First-principles data

Task: estimate the HSE06 result for the Sn–vacancy complex (Sn_In–V_P) in zinc-blende InP (lowest-energy structure taken separately for each charge) (remark: it may have changed its form).
Answer: change in formation energy at -2% biaxial strain in the (001) plane in the most favourable orientation (charge 0) -386 meV

Q: What does HSE06 give for the S–Cl complex (S_Si–Clᵢ) in diamond cubic Si (Fd3̄m) (lowest-energy structure taken separately for each charge) (remark: it may have changed its form)?
A: The change in formation energy at -2% biaxial strain in the (001) plane in the most favourable orientation (charge +1, Fermi level at the valence band top) is 311 meV.